{"compound": "Na2PbNiF6", "space_group": "C2/m, No. 12", "method": "r2SCAN+U", "electron effective mass m* along a direction tilted 12° from the reciprocal axis a* [m_0]": 2.1, "electron effective mass along [010] [m_0]": 3.0, "electron effective mass in a direction tilted 12 degrees from the c axis [m_0]": 9.5}
{"compound": "RbPrSe4", "space_group": "P4/nbm, No. 125", "method": "r2SCAN+rVV10", "effective mass of conduction electrons within the a–b plane [m_0]": 0.35, "electron effective mass along [001] [m_0]": 2.9}
{"compound": "K2LaBiTe4", "space_group": "P2/m, No. 10", "method": "r2SCAN+rVV10", "electron effective mass along [010] [m_0]": 0.16, "electron effective mass along a direction 7° from [100] [m_0]": 0.41, "electron effective mass me* at 7° from the (001) normal [m_0]": 0.89}
{"compound": "YCrO4F", "space_group": "C2/m, No. 12", "method": "r²SCAN", "electron effective mass me* at 7° to [10−1] [m_0]": 1.7, "electron effective mass along [010] [m_0]": 2.5, "electron effective mass me* at 12° to [101] [m_0]": 2.7}
{"compound": "Ca2ThNpN4", "space_group": "P2/m, No. 10", "method": "r²SCAN", "electron effective mass me* at 9° to [10−1] [m_0]": 0.39, "electron effective mass me* at 10° to [101] [m_0]": 0.62, "electron effective mass along [010] [m_0]": 0.70}
{"compound": "MnAl2I2Cl6", "space_group": "C2/m, No. 12", "method": "r2SCAN+U+rVV10", "electron effective mass me* at 24° to [101] [m_0]": 50}
{"compound": "Sc2VO5", "space_group": "C2", "method": "r2SCAN+U", "electron effective mass along [010] [m_0]": 45}
{"compound": "Rb4ZrS4", "space_group": "P4_2/nmc, No. 137", "method": "r2SCAN+rVV10", "effective mass of conduction electrons within the a–b plane [m_0]": 0.64, "electron effective mass along [001] [m_0]": 2.2}
{"compound": "Na2CaZrSe4", "space_group": "P2/m, No. 10", "method": "r2SCAN+rVV10", "electron effective mass along [010] [m_0]": 0.27, "electron effective mass me* at 2° to [101] [m_0]": 0.95, "[10−1]-direction electron mass [m_0]": 5.4}
{"compound": "margarite-2M1 (CaAl4Si2O10(OH)2)", "method": "r²SCAN", "electron effective mass me* at 7° from the (001) normal [m_0]": 0.46, "electron mass transverse to that direction [m_0]": 0.44}
{"compound": "RbLiHg2Cl6", "space_group": "R-3, No. 148", "method": "r2SCAN+rVV10", "effective mass of conduction electrons within the a–b plane [m_0]": 0.56, "electron effective mass along [001] [m_0]": 1.1}
{"compound": "2H-copper scandium oxide", "method": "r²SCAN", "effective mass of conduction electrons within the a–b plane [m_0]": 1.2, "electron effective mass along [001] [m_0]": 1.1}
{"compound": "Ca2FeSbO6", "space_group": "I4/m, No. 87", "method": "r2SCAN+U", "effective mass of conduction electrons within the a–b plane [m_0]": 1.4, "electron effective mass along [001] [m_0]": 3.8}
{"compound": "Ce2Br5Cl", "space_group": "Pm, No. 6", "method": "r2SCAN+U", "electron effective mass along [010] [m_0]": 30}
{"compound": "MgMn4Si8O22", "space_group": "P1, No. 1", "method": "r2SCAN+U", "electron effective mass along [001] [m_0]": 5.6}
{"compound": "C30H30Gd2N2O16", "space_group": "P-1, No. 2", "method": "r2SCAN+rVV10", "electron effective mass at 21° from the normal to the ac plane [m_0]": 15, "electron effective mass me* at 6° to [10−1] [m_0]": 37}
{"compound": "Cs3KNp2Te6", "space_group": "C2/m", "method": "r2SCAN+rVV10", "electron effective mass along [010] [m_0]": 21, "electron effective mass along a direction 3° from [100] [m_0]": 36}
{"compound": "Ba2CeTa2N6", "space_group": "I4/mmm", "method": "r²SCAN", "effective mass of conduction electrons within the a–b plane [m_0]": 1.8}
{"compound": "SrCaGa4O8", "space_group": "Imm2", "method": "r²SCAN", "electron effective mass along [001] [m_0]": 0.35, "electron effective mass along [010] [m_0]": 0.35, "electron effective mass along the a axis [m_0]": 0.42}
{"compound": "Cs2SnI3Cl", "space_group": "Immm", "method": "r2SCAN+rVV10", "electron effective mass along [010] [m_0]": 0.053, "electron effective mass along the a axis [m_0]": 1.2}
{"compound": "C6H11Cd2Cl5N2O3", "space_group": "P-1", "method": "r2SCAN+rVV10", "electron effective mass me* at 23° to [1−10] [m_0]": 5.2, "electron effective mass me* at 12° to [110] [m_0]": 7.9, "electron effective mass in a direction tilted 10 degrees from the c axis [m_0]": 17}
{"compound": "CaAgF6", "space_group": "C2/m, No. 12", "method": "r²SCAN", "electron effective mass m* along a direction tilted 6° from the reciprocal axis a* [m_0]": 1.2, "electron effective mass in a direction tilted 6 degrees from the c axis [m_0]": 1.9, "electron effective mass along [010] [m_0]": 4.8}
{"compound": "Ac2NpN2Te2", "space_group": "C2/m, No. 12", "method": "r2SCAN+rVV10", "electron effective mass along [010] [m_0]": 0.097, "electron effective mass in a direction tilted 4 degrees from the c axis [m_0]": 0.59, "electron effective mass m* along a direction tilted 4° from the reciprocal axis a* [m_0]": 1.9}
{"compound": "HfGeSe3", "space_group": "Pnma, No. 62", "method": "r2SCAN+rVV10", "electron effective mass along [010] [m_0]": 0.19, "electron effective mass along the a axis [m_0]": 6.6, "electron effective mass along [001] [m_0]": 6.7}
{"compound": "KH7C3O3", "space_group": "C2/m, No. 12", "method": "r2SCAN+rVV10", "electron effective mass along [010] [m_0]": 0.63, "electron effective mass along the a axis [m_0]": 0.73, "conduction-band effective mass normal to the (001) plane [m_0]": 5.9}
{"compound": "RbVBr3", "space_group": "P6_3/mmc, No. 194", "method": "r2SCAN+U+rVV10", "effective mass of conduction electrons within the a–b plane [m_0]": 3.8, "electron effective mass along [001] [m_0]": 9.9}
{"compound": "Ca5SiO4(AsO4)2", "space_group": "P212121", "method": "r²SCAN", "electron effective mass along [010] [m_0]": 0.51, "electron effective mass along [001] [m_0]": 0.55, "electron effective mass along the a axis [m_0]": 0.56}
{"compound": "FrCa2Ta3O10", "space_group": "P4/mmm, No. 123", "method": "r²SCAN", "effective mass of conduction electrons within the a–b plane [m_0]": 0.30}
{"compound": "RbCdRhCl6", "space_group": "P312, No. 149", "method": "r2SCAN+rVV10", "effective mass of conduction electrons within the a–b plane [m_0]": 9.5, "electron effective mass along [001] [m_0]": 6.2}
{"compound": "Na2LiBO3", "space_group": "C2, No. 5", "method": "r²SCAN", "electron effective mass me* at 21° to [101] [m_0]": 0.47, "electron effective mass along [010] [m_0]": 0.56, "electron effective mass me* at 5° to [10−1] [m_0]": 0.59}
{"compound": "Li2TcI6", "space_group": "R-3, No. 148", "method": "r2SCAN+rVV10", "effective mass of conduction electrons within the a–b plane [m_0]": 3.3, "electron effective mass along [001] [m_0]": 2.8}
{"compound": "Rb2TiW3O12", "space_group": "C2", "method": "r²SCAN", "electron effective mass me* at 14° from the (001) normal [m_0]": 2.6, "electron effective mass along [010] [m_0]": 2.8, "electron effective mass along a direction 14° from [100] [m_0]": 18}